First-principles data

AuSnSb(001) surface [Pbca], 6.6 Å film | GGA-PBEsol | electronic DOS in a window of about ±0.2 eV centered on the Fermi energy 0.362 states/eV per atom